- Ga2TeSe, neutral Te-on-Ga antisite (next to 1 Ga and 3 Te) in a sheet, 36-atom cell: PBEsol vertical distance between the top and bottom atoms 5.794 Å, average outward relaxation of the first-neighbor shell around the defect 0.242 Å, maximum host-atom displacement 0.911 Å
- CrTiC$_{2}$ (space group R$\bar{3}$m, No. 166), neutral antisite Ti on the Cr sublattice (Ti$_\text{Cr}$), relative to the pure elements, supercell of 28 atoms: PBEsol defect formation energy -1.69 eV
- Cr$_{4}$S$_{3}$Se$_{3}$ (space group R3, No. 146), neutral Cr vacancy defect (Vac$_\text{Cr}$) (site 2 of 4), relative to the pure elements, supercell of 30 atoms: PBEsol defect formation energy 1.79 eV
- Al$_{3}$Ga$_{2}$InTe$_{6}$, 2D form: optB86b-vdW (remark: doubtful) EA 3.53 eV